Simulation summary

Task: estimate the PET-OMat-S (machine-learned potential) result for MnCo₂Al₄ [P4/mmm] (remark: not the ground state).
Answer: Hill shear modulus 79.52 GPa, VRH-averaged elastic modulus E 200.6 GPa, elastic stiffness c11 275.1 GPa, elastic stiffness c12 44.87 GPa, elastic stiffness c13 100.6 GPa and elastic stiffness c33 219.0 GPa

Q: What does SevenNet-l3i5 (machine-learned potential) give for IrRuO₄ [P2₁] (2/2 superlattice)?
A: The Hill shear modulus is 103.5 GPa, the VRH-averaged elastic modulus E is 276.1 GPa, the Poisson's ratio (Voigt–Reuss–Hill average) is 0.334, the polycrystalline P-wave velocity is 6.434 km/s, the isotropic aggregate V_S is 3.212 km/s and the Debye temperature from elastic constants is 500.4 K.

Q: What does SevenNet-0 (machine-learned potential) give for magnesium titanate (MgTiO₃) [Cmcm]?
A: The Hill shear modulus is 46.76 GPa, the VRH-averaged elastic modulus E is 127.6 GPa, the maximum phonon frequency at Γ (simulation cell) is 665.9 cm^-1, the Poisson's ratio (Voigt–Reuss–Hill average) is 0.364, the polycrystalline P-wave velocity is 7.359 km/s and the isotropic aggregate V_S is 3.402 km/s.
In the lab, MgTiO3 (ilmenite structure, R-3) shows a longitudinal speed of sound of 8.38 km/s (polycrystal) and a transverse speed of sound of 4.49 km/s (polycrystal).

Q: What does SevenNet-l3i5 (machine-learned potential) give for Si₄N₄SO [Cm]?
A: The Hill shear modulus is 83.03 GPa, the VRH-averaged elastic modulus E is 206.8 GPa, the maximum phonon frequency at Γ (simulation cell) is 997.0 cm^-1, the Poisson's ratio (Voigt–Reuss–Hill average) is 0.245, the polycrystalline P-wave velocity is 9.360 km/s and the isotropic aggregate V_S is 5.437 km/s.

Q: What does MACE-MPA-0 (machine-learned potential) give for BaAu₂Ga₂ [P4/nmm]?
A: The Hill shear modulus is 20.84 GPa, the VRH-averaged elastic modulus E is 55.56 GPa, the elastic stiffness c11 is 93.45 GPa, the elastic stiffness c12 is 25.97 GPa, the elastic stiffness c13 is 46.27 GPa and the elastic stiffness c33 is 74.97 GPa.

Q: What does SevenNet-l3i5 (machine-learned potential) give for MoWB₂O₈ [P4̄] (1/1 superlattice)?
A: The Hill shear modulus is 10.02 GPa, the VRH-averaged elastic modulus E is 25.21 GPa and the Poisson's ratio (Voigt–Reuss–Hill average) is 0.258.

Task: estimate the SevenNet-0 (machine-learned potential) result for Co₂Ni [Pnma].
Answer: Hill shear modulus 64.70 GPa, VRH-averaged elastic modulus E 171.2 GPa, maximum phonon frequency at Γ (simulation cell) 256.8 cm^-1, Poisson's ratio (Voigt–Reuss–Hill average) 0.324, polycrystalline P-wave velocity 5.256 km/s and isotropic aggregate V_S 2.685 km/s

Q: What does PET-OMAD-S (machine-learned potential) give for Hf2CuPd [P4mm] (1 + 1 superlattice)?
A: The Hill shear modulus is 57.07 GPa, the VRH-averaged elastic modulus E is 150.0 GPa, the maximum phonon frequency at Γ (simulation cell) is 168.2 cm^-1, the Poisson's ratio (Voigt–Reuss–Hill average) is 0.314, the polycrystalline P-wave velocity is 4.047 km/s and the isotropic aggregate V_S is 2.107 km/s.